Calculations on trigonal AlGaInN<sub>3</sub> (space group P3m1, trigonal) with GGA-PBEsol yield a mean electron effective mass of 0.13 m_e.
Calculations on Ba3ZrTi2O9 (space group Cmm2) (+1.6% biaxial strain in the (100) plane) with r²SCAN yield a mean electron effective mass of 0.71 m_e.